First-principles data

Within r²SCAN, Sn4Cu3Ag9 (No. 6) (biaxially strained by -3% in the (010) plane) is found to have a lattice constant a of 5.850 Å, a lattice constant b of 4.809 Å, a lattice constant c of 9.790 Å, a density of 9.866 g/cm³, a mean distance to the nearest neighbour of 2.777 Å and a shortest distance from Ag to its first shell of neighbours of 2.710 Å.
MoMnO4 (No. 15) was studied in HISS (remark: not the ground state), where its net magnetic moment equals 0.8 μB per atom.
Within r2SCAN0, Ga2CuAgTe3Se (No. 7) is found to have a calculated band gap of 1.2 eV.
Pd6AuCr (No. 123) was studied in HSE06 (remark: not the ground state), where its net magnetic moment equals 0.3 μB per atom.
CdGaBiSe (R3m) was studied in vdW-DF2, where its volume equals 35 Å³ per atom.
Within rSCAN, Cr3V5 (No. 123) is found to have a density of states within about 0.2 eV of the Fermi level of 1.155 states/eV per atom.
Within HSE06, Tl2GeI4 (I4/mmm) is found to have a calculated smallest direct gap of 0.940 eV.
Within SevenNet-l3i5 (machine-learned potential), In3Lu (No. 221) is found to have a bulk modulus of 53 GPa.
Al2Nb5C2N (No. 166) was studied in r²SCAN, where its density of states within about 0.2 eV of the Fermi level equals 0.256 states/eV per atom.
Within PET-OMAD-S (machine-learned potential), Pb2Ag2Y (No. 139) is found to have a shear modulus (Hill average) of 9.64 GPa, a Young's modulus (Hill average) of 27.55 GPa, an elastic constant C11 of 69.27 GPa, an elastic constant C12 of 59.23 GPa, an elastic constant C13 of 58.38 GPa and an elastic constant C33 of 91.21 GPa.
Within PBEsol, WFeNi6 (P4/mmm) (at 7.5 GPa) is found to have a net magnetic moment of 0.6 μB per atom.
C6H6O4 (No. 4) (external pressure of 1 GPa) was studied in HSE06+D3, where its calculated band gap equals 4.7 eV.
Within PBEsol+DMFT, Ni2PdCoMn2 (No. 123) (external pressure of 4 GPa) is found to have a largest lasting moment of a d shell in the paramagnet of 3.703 μB and a largest instantaneous moment of a d shell of 3.829 μB.
Hf4TeS (No. 187) (P-6m2 configuration, 0% heteroatomic pairs) was studied in HSE06, where its calculated band gap equals 0.0 eV.
GaAg3Ca2 (No. 166) was studied in PBEsol, where its bulk modulus equals 65 GPa.
Within HSE06, Ga2F3 (C2/m) is found to have a shortest distance from F to its first shell of neighbours of 1.935 Å and a longest distance from F to its first shell of neighbours of 2.411 Å.